Cl-for-OH exchanged (6.9 nm⁻²) reconstructed amorphous InGaZnO4 with OH, recoil ejection of ZnCl from the surface, Zn at z_top − 1.70 Å (z_top = highest atom), ZnCl kicked as one unit along the outward normal with its shared ligands, bonded to the surface via 3 Zn-O, 1 Zn-Cl and 2 Cl-Zn, A = 1.16 nm², T = 0 K / r²SCAN (remark: not checked against measurements; a learned potential made the glass) / frozen-geometry removal energy E_rem of neutral ZnCl: 8.72 eV
Si(110):H (1 H per top Si) + 1.6 HF/nm², recoil ejection of SiHF2 from the surface, whole SiHF2 group kicked along the outward surface normal, 1 Si–Si bond to the surface, group's Si atom 0.91 Å below the topmost atom, 1.25 nm² cell, 0 K / PBEsol on r²SCAN geometries (remark: the same calculation in r2SCAN missed its lab check on differences between elements' cohesive energies) / frozen-geometry removal energy E_rem of neutral SiHF2: 3.10 eV
monoclinic HfO2(-111), OH-terminated with 2.3 terminal and 2.3 bridging groups per nm², where F substitutes for OH at 3.1 per nm², recoil ejection of HfF from the surface, outward normal recoil on the HfF moiety as a whole, bridging ligands shared with neighbours included, surface coordination 6 Hf-O/1 F-Hf, Hf 2.66 Å down from the highest atom, 1.31 nm² surface cell, 0 K / RPBE on r²SCAN geometries (remark: not checked against measurements) / frozen-geometry removal energy E_rem of neutral HfF: 18.16 eV
initially clean Mo(110) surface with F at a coverage of 1.2 × 10¹⁴ cm⁻², recoil ejection of Mo from the surface, Mo launched straight out along the surface normal, 10×Mo-Mo + 1×Mo-F bonds, 1.48 Å under the highest atom, A = 0.84 nm², T = 0 K / r²SCAN+rVV10 on r²SCAN geometries (remark: the same calculation in r2SCAN missed its lab check on differences between elements' cohesive energies) / frozen-geometry removal energy E_rem of neutral Mo: 7.41 eV
reconstructed amorphous Al2O3 with OH, plus 1.8 HF per nm², recoil ejection of AlF2 from the surface, whole AlF2 group kicked along the outward surface normal, 2 Al–O bonds to the surface, group's Al atom 1.68 Å below the topmost atom, 1.11 nm² cell, 0 K / PBEsol on r²SCAN geometries (remark: not checked against measurements; a learned potential made the glass) / frozen-geometry removal energy E_rem of neutral AlF2: 7.90 eV
surface formed when 3.1 F atoms per nm² are added to clean Ge(100) with p(2×2) dimer buckling, recoil ejection of GeF from the surface, GeF recoiling as a unit along the outward normal, bound to the surface by 3 Ge–Ge bonds, its Ge initially 1.67 Å below the uppermost atom, 1.28 nm² supercell at 0 K / HSE06 on r²SCAN geometries (remark: the same calculation in r2SCAN missed its lab check on differences between elements' cohesive energies) / frozen-geometry removal energy E_rem of neutral GeF: 4.68 eV
AlN(10-10) with F on all top-layer Al sites and H on all top-layer N sites, one atom per site, recoil ejection of H from the surface, 0.93 nm² slab at 0 K, H launched along the outward normal from 0.64 Å below the top atom, 1 bond to substrate N / r²SCAN (remark: not checked against measurements) / frozen-geometry removal energy E_rem of neutral H: 5.18 eV
adsorbate-free Cu(100), recoil ejection of Cu from the surface, Cu recoil launched 25° from the outward surface normal at a random unobstructed azimuth, the Cu being outermost with 8 Cu-Cu bonds to the surface, 1.01 nm² simulation cell, 0 K / PBEsol on r²SCAN geometries (remark: the same calculation in r2SCAN missed its lab check on differences between elements' cohesive energies) / frozen-geometry removal energy E_rem of neutral Cu: 4.76 eV